- orthorhombic bismuth indium oxide BiInO3 in #62, Tl_{In} center, x_Tl = 25%: rSCAN calculated largest spacing between adjacent energy levels near the Fermi level 2.256 eV, calculated highest occupied to lowest unoccupied eigenvalue gap 2.256 eV
- orthorhombic V3SiC in #63, (110)-oriented surface, thickness t = 11.5 Å: r2SCAN E_surf 3.06 J/m2